{"formula": "ordered MoS1.5Te0.5", "sg": "Cm, No. 8", "xc": "rev-vdW-DF2", "conduction-band effective mass [mₑ]": 0.62}